Calculated properties

a C dangling bond (backed by three Si) with added NH2 near the interface of SiO2 on the polar faces of 4H-SiC, 0.9 Å into the 4H-SiC from interface 2, the C face, (000-1), of 4H-SiC against SiO2
functional: r²SCAN
remark: one site in one model; shallow levels aren't counted; a lower structure may be missing
stable charge with the Fermi level at the VBM of 4H-SiC: 1 e
stable charge with the Fermi level at the CBM of 4H-SiC: 0.00 e